Calculated properties

Within r2SCAN+rVV10, defect chalcopyrite CdAl2Te4 is found to have a magnetic moment of 0.0 μB per atom. O3 Pd1 Sr1 (space group Pnma, orthorhombic) was studied in r2SCAN+rVV10, where its magnetic moment equals 0.0 μB per atom. Within hybrid DFT (HSE06), ZnTiWO6 (space group P3) is found to have a magnetic moment of 0.0 μB per atom. Ge1 Mg1 Mn1 Ni4 Sn1 (space group F-43m, cubic) was studied in DFT (r2SCAN), where its magnetic moment equals 0.6 μB per atom. Within r2SCAN+rVV10, Ag1 K1 S3 Th1 (space group Cmcm, orthorhombic) is found to have a magnetic moment of 0.0 μB per atom. Au2 Zn3 (space group P-3m1, trigonal) was studied in r2SCAN+rVV10, where its magnetic moment equals 0.0 μB per atom. Within DFT (r2SCAN), B7 C13 Ca3 (space group Pmm2, orthorhombic) is found to have a magnetic moment of 0.0 μB per atom. Within DFT (r2SCAN), Co5 Hf1 (space group F-43m, cubic) is found to have a magnetic moment of 1.3 μB per atom. Within DFT (r2SCAN), Au1 Ge1 (space group Pmma, orthorhombic) is found to have a magnetic moment of 0.0 μB per atom. Within r2SCAN+rVV10, In1 N2 Tm1 (space group R-3m, rhombohedral) (remark: 4f moments left out) is found to have a magnetic moment of 0.0 μB per atom. Al3 Ge10 P3 (space group Pmm2, orthorhombic) was studied in r2SCAN+rVV10, where its magnetic moment equals 0.0 μB per atom. Within DFT (r2SCAN), Al6 Ga1 (space group Pbcm, orthorhombic) is found to have a magnetic moment of 0.0 μB per atom. Si2P2S (space group Cmc21) was studied in r2SCAN+rVV10, where its magnetic moment equals 0.0 μB per atom. Within DFT (r2SCAN), Hg1 P4 Sn2 Zn1 (space group I-4, tetragonal) is found to have a magnetic moment of 0.0 μB per atom. Within B3LYP, germanium dioxide (GeO2) (space group I4/m, tetragonal) is found to have a magnetic moment of 0.0 μB per atom. W3MoS8 (space group P-6m2) was studied in r2SCAN+rVV10, where its magnetic moment equals 0.0 μB per atom.